Calculations on YbCo4O8 (space group #12) with r²SCAN+U yield an electrons per atom (filled shells, O 2p) of 4.9 and a band centre from the valence band top (filled shells, O 2p) of -3.50 eV.
With r²SCAN+rVV10, we obtain for Na3Ce3GeS8 (space group #166) an electrons per atom (filled shells, Ce 5d) of 2.0, an electrons per atom (filled shells, Ce 4f) of 1.0, a band centre from the Fermi level (filled shells, Ce 4f) of -1.14 eV, an electrons per atom (filled shells, Ge 4s) of 1.9, a band centre from the Fermi level (filled shells, Ge 4s) of -6.00 eV and an electrons per atom (filled shells, Ge 4p) of 1.8.
Calculations on La2Pd6SiB (space group R-3m) with r2SCAN meta-GGA yield an electrons per atom (filled shells, Si 3p) of 3.0, a band centre from the Fermi level (filled shells, Si 3p) of -3.19 eV, an electrons per atom (filled shells, B 2p) of 2.5 and a band centre from the Fermi level (filled shells, B 2p) of -4.36 eV.
With r²SCAN+rVV10, we obtain for Cs2NbBr4F2 (space group C2/m) an electrons per atom (filled shells, Cs 5p) of 6.0, a band centre from the valence band top (filled shells, Cs 5p) of -8.05 eV, an electrons per atom (filled shells, Nb 4d) of 3.0, a band centre from the valence band top (filled shells, Nb 4d) of -3.86 eV, an electrons per atom (filled shells, Br 4p) of 5.5 and a band centre from the valence band top (filled shells, Br 4p) of -2.81 eV.
With r2SCAN meta-GGA, we obtain for Eu2Sc2Sn2O (space group I4/mmm) an electrons per atom (filled shells, Sn 5s) of 1.3, a band centre from the Fermi level (filled shells, Sn 5s) of -7.53 eV, an electrons per atom (filled shells, Sn 5p) of 3.2, a band centre from the Fermi level (filled shells, Sn 5p) of -2.00 eV, an electrons per atom (filled shells, O 2p) of 5.0 and a band centre from the Fermi level (filled shells, O 2p) of -5.85 eV.
Calculations on CrCoIrAl (space group #216) with r2SCAN meta-GGA yield an electrons per atom (filled shells, Cr 3d) of 5.0, a band centre from the Fermi level (filled shells, Cr 3d) of -2.19 eV, an electrons per atom (filled shells, Co 3d) of 7.9, a band centre from the Fermi level (filled shells, Co 3d) of -1.94 eV, an electrons per atom (filled shells, Ir 5d) of 8.0 and a band centre from the Fermi level (filled shells, Ir 5d) of -3.66 eV.
With r2SCAN meta-GGA, we obtain for ZnTiSb2O6 (space group Pm) an electrons per atom (filled shells, Sb 5p) of 1.5, a band centre from the valence band top (filled shells, Sb 5p) of -3.43 eV, an electrons per atom (filled shells, O 2p) of 5.0 and a band centre from the valence band top (filled shells, O 2p) of -2.98 eV.
With r2SCAN meta-GGA, we obtain for AuAlSn (space group #129) an electrons per atom (filled shells, Sn 5p) of 2.6 and a band centre from the Fermi level (filled shells, Sn 5p) of -3.80 eV.
Calculations on BaMg2In4Al (space group #166) with r2SCAN meta-GGA yield an electrons per atom (filled shells, Ba 5p) of 6.0, a band centre from the Fermi level (filled shells, Ba 5p) of -14.05 eV, an electrons per atom (filled shells, In 5s) of 1.4, a band centre from the Fermi level (filled shells, In 5s) of -5.08 eV, an electrons per atom (filled shells, In 5p) of 2.5 and a band centre from the Fermi level (filled shells, In 5p) of -2.64 eV.
With r²SCAN+rVV10, we obtain for C19H14IN (space group P-1) an electrons per atom (filled shells, C 2p) of 2.8, a band centre from the valence band top (filled shells, C 2p) of -5.34 eV, an electrons per atom (filled shells, H 1s) of 0.7, a band centre from the valence band top (filled shells, H 1s) of -6.37 eV, an electrons per atom (filled shells, N 2p) of 3.1 and a band centre from the valence band top (filled shells, N 2p) of -6.85 eV.
Calculations on Sr2Au3Sb (space group #69) with r2SCAN meta-GGA yield an electrons per atom (filled shells, Au 5d) of 9.8, a band centre from the Fermi level (filled shells, Au 5d) of -4.55 eV, an electrons per atom (filled shells, Sb 5s) of 1.8, a band centre from the Fermi level (filled shells, Sb 5s) of -9.49 eV, an electrons per atom (filled shells, Sb 5p) of 4.4 and a band centre from the Fermi level (filled shells, Sb 5p) of -2.70 eV.
Calculations on TiZn2Sn (space group #123) with r2SCAN meta-GGA yield an electrons per atom (filled shells, Ti 3d) of 3.4, a band centre from the Fermi level (filled shells, Ti 3d) of -1.82 eV, an electrons per atom (filled shells, Zn 3d) of 10, a band centre from the Fermi level (filled shells, Zn 3d) of -7.91 eV, an electrons per atom (filled shells, Sn 5s) of 1.5 and a band centre from the Fermi level (filled shells, Sn 5s) of -8.58 eV.
With r2SCAN meta-GGA, we obtain for HfFe6Ge6-type LuV6Sn6 an electrons per atom (filled shells, Sn 5s) of 1.4, a band centre from the Fermi level (filled shells, Sn 5s) of -7.72 eV, an electrons per atom (filled shells, Sn 5p) of 2.9 and a band centre from the Fermi level (filled shells, Sn 5p) of -3.06 eV.
Calculations on Rb2BaPu3O12 (space group P-1) with r²SCAN+U yield an electrons per atom (filled shells, Pu 5f) of 4.8, a band centre from the valence band top (filled shells, Pu 5f) of -2.06 eV, an electrons per atom (filled shells, O 2p) of 4.5 and a band centre from the valence band top (filled shells, O 2p) of -2.42 eV.
With r2SCAN meta-GGA, we obtain for CeCo2GeN (space group #63) an electrons per atom (filled shells, Ce 5d) of 2.1, a band centre from the Fermi level (filled shells, Ce 5d) of -3.23 eV, an electrons per atom (filled shells, Ce 4f) of 1.1, a band centre from the Fermi level (filled shells, Ce 4f) of -0.88 eV, an electrons per atom (filled shells, Co 3d) of 7.7 and a band centre from the Fermi level (filled shells, Co 3d) of -2.12 eV.
Calculations on Cu12VAs3S16 (space group #161) with r2SCAN meta-GGA yield an electrons per atom (filled shells, Cu 3d) of 9.7, a band centre from the valence band top (filled shells, Cu 3d) of -2.28 eV, an electrons per atom (filled shells, V 3d) of 4.0, a band centre from the valence band top (filled shells, V 3d) of -3.13 eV, an electrons per atom (filled shells, As 4s) of 1.5 and a band centre from the valence band top (filled shells, As 4s) of -13.27 eV.
Calculations on YV6Ge6 (space group P6/mmm) with r2SCAN meta-GGA yield an electrons per atom (filled shells, Y 4d) of 2.4, a band centre from the Fermi level (filled shells, Y 4d) of -2.52 eV, an electrons per atom (filled shells, V 3d) of 4.0, a band centre from the Fermi level (filled shells, V 3d) of -1.59 eV, an electrons per atom (filled shells, Ge 4s) of 1.4 and a band centre from the Fermi level (filled shells, Ge 4s) of -8.70 eV.
Calculations on PbHgBr4 (space group #12) with r²SCAN+rVV10 yield an electrons per atom (filled shells, Pb 6s) of 2.0, a band centre from the valence band top (filled shells, Pb 6s) of -6.46 eV, an electrons per atom (filled shells, Pb 6p) of 1.4, an electrons per atom (filled shells, Hg 5d) of 10, a band centre from the valence band top (filled shells, Hg 5d) of -5.78 eV and an electrons per atom (filled shells, Br 4p) of 5.4.
Calculations on Er4Ir7Ge6 (space group Im-3m) with r2SCAN meta-GGA yield an electrons per atom (filled shells, Er 5d) of 2.2, a band centre from the Fermi level (filled shells, Er 5d) of -3.61 eV, an electrons per atom (filled shells, Ir 5d) of 8.0, a band centre from the Fermi level (filled shells, Ir 5d) of -3.05 eV, an electrons per atom (filled shells, Ge 4s) of 1.3 and a band centre from the Fermi level (filled shells, Ge 4s) of -9.51 eV.
Calculations on Bi2FeF8 (space group #12) with r²SCAN+U+rVV10 yield an electrons per atom (filled shells, F 2p) of 5.6 and a band centre from the valence band top (filled shells, F 2p) of -4.65 eV.
Calculations on C14H12N2O4 (space group #2) with r²SCAN+rVV10 yield an electrons per atom (filled shells, C 2p) of 2.6, a band centre from the valence band top (filled shells, C 2p) of -4.72 eV, an electrons per atom (filled shells, H 1s) of 0.6, a band centre from the valence band top (filled shells, H 1s) of -5.22 eV, an electrons per atom (filled shells, O 2p) of 4.6 and a band centre from the valence band top (filled shells, O 2p) of -4.30 eV.
Calculations on Sr2YAlTe5 (space group #36) with r²SCAN+rVV10 yield an electrons per atom (filled shells, Y 4d) of 1.8, an electrons per atom (filled shells, Al 3p) of 1.9, an electrons per atom (filled shells, Te 5s) of 1.8, a band centre from the valence band top (filled shells, Te 5s) of -10.39 eV, an electrons per atom (filled shells, Te 5p) of 4.9 and a band centre from the valence band top (filled shells, Te 5p) of -1.87 eV.
Calculations on MgGa5O8 (space group F-43m) with r2SCAN meta-GGA yield an electrons per atom (filled shells, Ga 4s) of 0.6, a band centre from the Fermi level (filled shells, Ga 4s) of -9.52 eV, an electrons per atom (filled shells, Ga 4p) of 0.8, a band centre from the Fermi level (filled shells, Ga 4p) of -8.02 eV, an electrons per atom (filled shells, O 2p) of 5.0 and a band centre from the Fermi level (filled shells, O 2p) of -7.22 eV.
With r²SCAN+rVV10, we obtain for TlGaGeTe3 (space group Cmcm) an electrons per atom (filled shells, Tl 6s) of 1.9, a band centre from the Fermi level (filled shells, Tl 6s) of -5.33 eV, an electrons per atom (filled shells, Tl 6p) of 1.1, an electrons per atom (filled shells, Ga 4s) of 1.2, a band centre from the Fermi level (filled shells, Ga 4s) of -7.22 eV and an electrons per atom (filled shells, Ga 4p) of 1.9.